At the r2SCAN level, Lu_{Sc} in ordered Rb0.5K0.5ScS2 in P-6m2 (on 1 of 8 sublattice sites) shows a cell parameter a of 3.851 Å, a c of 14.87 Å, a mean dopant–neighbour distance over the 6 closest atoms of 2.678 Å and an atomic volume change ΔΩ/Ω_0 of 0.958 %. According to HSE06, BeZn3SeTe3 in Cm has a cell parameter a of 15.43 Å, a cell parameter along the b axis of 4.172 Å and a c of 7.229 Å. According to PBEsol, Sc2SnN in P63/mmc has a cell parameter a of 3.260 Å and a c of 14.36 Å. According to r2SCAN, Ga substituting for In in Ag2In2Se3Te in C2 (1 in 8) has a cell parameter a of 13.46 Å, a cell parameter along the b axis of 6.190 Å, a c of 6.265 Å, a mean dopant–neighbour distance over the 4 closest atoms of 2.491 Å and an atomic volume change ΔΩ/Ω_0 of -1.375 %. At the r2SCAN level, Cr_{Mo} in Nb2MoSi2 in P4/mbm (on 1 of 6 sublattice sites) shows a cell parameter a of 6.578 Å, a c of 3.532 Å, a mean dopant–neighbour distance over the 4 closest atoms of 2.558 Å and an atomic volume change ΔΩ/Ω_0 of -0.244 %. At the r2SCAN level, HfCoSi3 in Cmmm shows a cell parameter a of 3.819 Å, a cell parameter along the b axis of 20.37 Å, a c of 3.753 Å, a ρ of 7.319 g cm⁻³, an average distance from each atom to its closest neighbor of 2.299 Å and a smallest interatomic separation of 2.129 Å. At the r2SCAN+D3(BJ) level, As_{P} in PH4I in P4/nmm (on 1 of 8 sublattice sites) shows a cell parameter a of 6.279 Å, a c of 4.625 Å, a mean dopant–neighbour distance over the 4 closest atoms of 1.496 Å and an atomic volume change ΔΩ/Ω_0 of 0.670 %. At the r2SCAN level, Sc4ZnC2Bi in P-6m2 shows a cell parameter a of 3.378 Å and a c of 14.63 Å. At the r2SCAN level, As_{Ga} in GaN (on 1 of 18 sublattice sites) shows a cell parameter a of 3.182 Å, a c of 5.272 Å, a mean dopant–neighbour distance over the 4 closest atoms of 2.151 Å and an atomic volume change ΔΩ/Ω_0 of 1.604 %. According to r2SCAN, N_{C} in Ge2C in I-4m2 (10% N substitution) has a cell parameter a of 3.496 Å, a c of 14.88 Å, a mean dopant–neighbour distance over the 4 closest atoms of 2.090 Å and an atomic volume change ΔΩ/Ω_0 of 0.494 %. According to r2SCAN+D3(BJ), Sn_{Sc} in ScSCl in Pmmn (on 1 of 8 sublattice sites) has a cell parameter a of 3.705 Å, a cell parameter along the b axis of 5.122 Å, a c of 7.346 Å, a mean dopant–neighbour distance over the 6 closest atoms of 2.629 Å and an atomic volume change ΔΩ/Ω_0 of 1.522 %. At the HSE06 level, SrTcO3 in C2/m shows a cell parameter a of 12.60 Å, a cell parameter along the b axis of 5.786 Å, a c of 4.240 Å, a ρ of 5.178 g cm⁻³, an average distance from each atom to its closest neighbor of 2.001 Å and an angle between the a and c axes of the conventional cell of 104.3 degrees. According to r2SCAN, Y4Ru3Rh in P4/mmm has a cell parameter a of 4.802 Å and a c of 6.795 Å. At the r2SCAN level, Zn_{Cu} in sulvanite-type Cu3VSe4 (on 1 of 12 sublattice sites) shows a cell parameter a of 5.611 Å, a mean dopant–neighbour distance over the 4 closest atoms of 2.439 Å and an atomic volume change ΔΩ/Ω_0 of 1.435 %. At the r2SCAN level, As_{Mg} in NiAs-type MgTe (on 1 of 24 sublattice sites) shows a cell parameter a of 4.205 Å, a c of 6.892 Å, a mean dopant–neighbour distance over the 6 closest atoms of 2.963 Å and an atomic volume change ΔΩ/Ω_0 of 0.251 %. According to r2SCAN, Mn_{Nb} in NbPd2 in Immm (on 1 of 9 sublattice sites) has a cell parameter a of 2.842 Å, a cell parameter along the b axis of 3.884 Å, a c of 8.429 Å, a mean dopant–neighbour distance over the 12 closest atoms of 2.795 Å and an atomic volume change ΔΩ/Ω_0 of -0.433 %. According to PBEsol, Sr substituting for Ca in Ca2AgGa6Sn in C222 (1 in 6) has a cell parameter a of 6.149 Å, a cell parameter along the b axis of 6.146 Å, a c of 10.94 Å, a mean dopant–neighbour distance over the 16 closest atoms of 3.413 Å and an atomic volume change ΔΩ/Ω_0 of 0.820 %. At the r2SCAN level, Sr_{Ca} in powellite (CaMoO4) (on 1 of 4 sublattice sites) shows a cell parameter a of 5.276 Å, a c of 11.53 Å, a mean dopant–neighbour distance over the 8 closest atoms of 2.541 Å and an atomic volume change ΔΩ/Ω_0 of 3.214 %. At the r2SCAN+rVV10 level, Ge_{Sn} in SnC2O4 in C2/c (on 1 of 6 sublattice sites) shows a cell parameter a of 10.26 Å, a cell parameter along the b axis of 5.400 Å, a c of 8.186 Å, a mean dopant–neighbour distance over the 4 closest atoms of 2.125 Å and an atomic volume change ΔΩ/Ω_0 of -0.424 %. At the r2SCAN level, Pd4Ag3Ga in I4/mmm shows a cell parameter a of 4.209 Å, a c of 14.11 Å, a ρ of 10.88 g cm⁻³, an average distance from each atom to its closest neighbor of 2.711 Å and a smallest interatomic separation of 2.677 Å. According to r2SCAN, Y2AgZn4Al3 in C222 has a cell parameter a of 5.863 Å, a cell parameter along the b axis of 5.883 Å and a c of 10.77 Å. According to r2SCAN, Zr_{Sc} in ScFe2CP in Cmcm (on 1 of 6 sublattice sites) has a cell parameter a of 3.489 Å, a cell parameter along the b axis of 10.20 Å, a c of 6.476 Å, a mean dopant–neighbour distance over the 4 closest atoms of 2.422 Å and an atomic volume change ΔΩ/Ω_0 of 0.161 %. According to r2SCAN, Nb_{Ti} (3-fold site) in Ti4GaC3 in P63/mmc (12.5% Nb substitution) has a cell parameter a of 3.090 Å, a c of 23.23 Å, a mean dopant–neighbour distance over the 3 closest atoms of 2.140 Å and an atomic volume change ΔΩ/Ω_0 of 0.850 %. According to r2SCAN, Li_{Zn} in VZn3Ga3 in R-3m (on 1 of 12 sublattice sites) has a cell parameter a of 5.266 Å, a c of 13.61 Å, a mean dopant–neighbour distance over the 10 closest atoms of 2.697 Å and an atomic volume change ΔΩ/Ω_0 of 0.306 %. At the rVV10 level, P_{As} in As2Te3 in P-1 (on 1 of 14 sublattice sites) shows a cell parameter a of 4.161 Å, a cell parameter along the b axis of 4.163 Å, a c of 10.16 Å, a mean dopant–neighbour distance over the 6 closest atoms of 2.990 Å and an atomic volume change ΔΩ/Ω_0 of 0.248 %. At the r2SCAN level, Ta_{Ge} in MnGaGe in P4/nmm (on 1 of 8 sublattice sites) shows a cell parameter a of 4.086 Å, a c of 5.865 Å, a mean dopant–neighbour distance over the 9 closest atoms of 2.695 Å and an atomic volume change ΔΩ/Ω_0 of 2.377 %. According to r2SCAN, Pt_{Ir} in CrFe4Ir in F-43m (on 1 of 4 sublattice sites) has a cell parameter a of 6.790 Å, a mean dopant–neighbour distance over the 16 closest atoms of 2.859 Å and an atomic volume change ΔΩ/Ω_0 of 0.891 %. According to PBEsol, La substituting for Np in NpH2 in Fm-3m (1 in 8) (remark: not the ground state) has a cell parameter a of 5.211 Å, a mean dopant–neighbour distance over the 8 closest atoms of 2.357 Å and an atomic volume change ΔΩ/Ω_0 of 4.148 %. According to r2SCAN, Zr4RhGa in I422 has a cell parameter a of 6.682 Å and a c of 5.351 Å. At the r2SCAN level, ScRuPtSn in I-4m2 shows a cell parameter a of 4.318 Å, a c of 7.191 Å, a ρ of 11.39 g cm⁻³, an average distance from each atom to its closest neighbor of 2.809 Å and a smallest interatomic separation of 2.809 Å. At the HSE06 level, RbKAgAs in P21/m shows a cell parameter a of 6.427 Å, a cell parameter along the b axis of 6.177 Å, a c of 6.680 Å, a ρ of 3.973 g cm⁻³, an average distance from each atom to its closest neighbor of 3.015 Å and an avg. distance from As to its 2 NNs of 2.546 Å. At the r2SCAN level, La4Ag3Zn in P4/mmm shows a cell parameter a of 3.800 Å and a c of 15.21 Å.